When RhPd2Pt5 (space group Fmmm, #69) is calculated with r²SCAN, the smallest platinum–platinum separation d_min is 2.75 angstrom, the closest Rh–Pd contact distance is 2.76 angstrom and the closest Rh–Pt contact distance is 2.77 angstrom.
When Sc5FeZn4 (space group P4/mmm) is calculated with r²SCAN, the PDOS(EF) of scandium 3d orbitals per eV per atom of Sc is 1.01, the PDOS(EF) of iron 3d orbitals per eV per atom of Fe is 1.58 and the PDOS(EF) of zinc 3d orbitals per eV per atom of Zn is 0.019.